When the complex formed by fluorine incorporated on the carbon sublattice and a carbon-site vacancy in 4H-SiC [P6_3mc] (4H polytype, charge +2, spin 1/2, on the quasi-cubic site of C and the quasi-cubic site of C, about C1 symmetry, nucleus: Si with 2 C at 2.01 to 2.04 Å and 3 Si at 2.35 to 2.65 Å, 2.65 Å from the atom with the most spin) is calculated with HSE06, the Voronoi spin population of the atom is 0.100 electrons, the local s-channel spin population (PAW-sphere projection) is -0.010 electrons, the integrated p spin density inside the atomic PAW sphere is 0.002 electrons and the d contribution to the site's PAW-sphere spin magnetisation is 0.028 electrons.

When a substitutional chromium dopant in diamond cubic Si (charge -1, spin 3/2, about C3v symmetry, nucleus: Si with 3 Si at 2.32 Å and 1 Cr at 2.43 Å, 2.43 Å from the atom with the most spin) is calculated with HSE06, the Voronoi spin population of the atom is -0.005 electrons, the local s-channel spin population (PAW-sphere projection) is -0.012 electrons, the integrated p spin density inside the atomic PAW sphere is -0.022 electrons and the d contribution to the site's PAW-sphere spin magnetisation is 0.005 electrons.

We ran PBEsol on HSE06 geometries on the complex formed by boron incorporated on the silicon sublattice and phosphorus incorporated on the silicon sublattice in beta-Si3N4 (charge +1, spin 1/2, about C1 symmetry, nucleus: P with 4 N at 1.65 to 1.67 Å, part of the defect, 4.1 Å from the atom with the most spin) and found that its Voronoi spin population of the atom is -0.001 electrons.

We ran HSE06 on iridium incorporated on the silicon sublattice in low quartz (SiO2) (charge 0, spin 3/2, about C1 symmetry, nucleus: Si with 4 O at 1.61 to 1.62 Å, 3.19 Å from the atom with the most spin) and found that its Voronoi spin population of the atom is 0.008 electrons, its local s-channel spin population (PAW-sphere projection) is 0.001 electrons, its integrated p spin density inside the atomic PAW sphere is 0.002 electrons and its d contribution to the site's PAW-sphere spin magnetisation is 0.004 electrons.

We ran DD-PBE0 on HSE06 geometries on sulfur incorporated on the oxygen sublattice in monoclinic HfO2 [P2_1/c] (charge +3, spin 1/2, on the O site with 3 Hf at a mean 2.08 Å, about C1 symmetry, nucleus: Hf with 7 O at 2.09 to 2.25 Å and 1 S at 2.61 Å, 2.61 Å from the atom with the most spin) (remark: this charge is never the stable one) and found that its Voronoi spin population of the atom is 0.003 electrons.

We ran r2SCAN on HSE06 geometries on a vacancy of Ge next to a vacancy of Si in zinc-blende SiGe [F-43m] (an ordered alloy, charge -3, spin 1/2, about C1 symmetry, nucleus: Ge with 3 Si at 2.42 to 2.44 Å, with the most spin) (remark: sensitive to the k-mesh) and found that its Voronoi spin population of the atom is 0.240 electrons.

When copper incorporated on the zirconium sublattice in m-ZrO2 (charge +2, spin 3/2, about C1 symmetry, nucleus: Zr with 7 O at 2.04 to 2.36 Å, 2.36 Å from the atom with the most spin) is calculated with HSE06 (remark: a lower, rearranged state exists; the ground state is unsure), the Voronoi spin population of the atom is -0.016 electrons, the local s-channel spin population (PAW-sphere projection) is -0.004 electrons, the integrated p spin density inside the atomic PAW sphere is -0.001 electrons and the d contribution to the site's PAW-sphere spin magnetisation is -0.013 electrons.

When interstitial Ni in wurtzite GaN [P63mc] (charge +2, spin 1, about C3v symmetry, nucleus: Ga with 4 N at 1.91 to 2.01 Å and 1 Ni at 2.63 Å, 2.63 Å from the atom with the most spin, mean of 3 alike) is calculated with r2SCAN on HSE06 geometries, the Voronoi spin population of the atom is -0.002 electrons.